DFT results

Formula; Symmetry; Functional; Volume [Å³ per atom]
Y5Mo2S12; C2/m; r²SCAN; 22.8